Computed values

Q: What does r²SCAN give for InGaGeS (110) (I2₁2₁2₁, no. 24)?
A: The surface formation energy is 0.56 J/m^2.

Task: estimate the r²SCAN+rVV10 result for CsPt₂Se₃ (R-3m, no. 166).
Answer: density ρ 7.55 g/cm^3, energy relative to the most stable decomposition products -33 meV per atom and energy of cohesion 4.28 eV atom⁻¹

Task: estimate the HSEsol result for cubic double perovskite Cs₂AgAlBr₆.
Answer: volume per atom 30.3 A^3/atom

Task: estimate the a hydrogen-like model (on r²SCAN's band mass) result for copper at an interstitial site (Cuᵢ) in Mg₂C (Fm-3m, no. 225) (remark: a hydrogen-like estimate).
Answer: donor energy level below the bottom of the conduction band 0.02 eV and energy separation between the deepest defect level and the nearest band edge 0.02 eV

Q: What does r²SCAN give for Mg₃Ag₂ (10-17) (R-3m, no. 166)?
A: The E_vac − EF is 3.90 eV.

Q: What does r²SCAN give for VCr (Pm-3m, no. 221)?
A: The bulk modulus is 137 GPa.

Q: What does r²SCAN give for Li₄Sc₂O₅ (R3m, no. 160)?
A: The theoretical E_gap is 3.03 eV.

Q: What does r²SCAN+rVV10 give for Hg(SH)Cl (P6₃mc, no. 186)?
A: The volume per atom is 20.3 A^3/atom.

Q: What does r²SCAN give for the (001) surface of KRuP (P4/nmm)?
A: The energy of adsorption of H₂O (r²SCAN meta-GGA) is -0.62 eV, the energy of adsorption of NH₃ (r²SCAN meta-GGA) is -0.34 eV and the E_ads(H₂O) − E_ads(NH₃) (r2SCAN) is -0.288 eV.

Task: estimate the r²SCAN result for ZnGa (Cmcm).
Answer: density ρ 7.01 g/cm^3, energy relative to the most stable decomposition products 50 meV per atom, energy of cohesion 2.11 eV atom⁻¹ and total DOS at the Fermi energy 0.27 per eV per atom

Task: estimate the r²SCAN result for the (01-11) surface of Sc2O (P-3m1).
Answer: E_vac − EF 3.31 eV

Q: What does r²SCAN give for Sc₇Hg₂Te₂ (Imm2, no. 44) (remark: the magnetic order is undecided)?
A: The largest local moment is 0.22 μ_B, the saturation magnetisation μ_0M_s is 0.10 T, the Fermi-level spin polarization magnitude is 8 % and the FM stabilisation energy against the most favourable competing order is 3 meV per magnetic atom.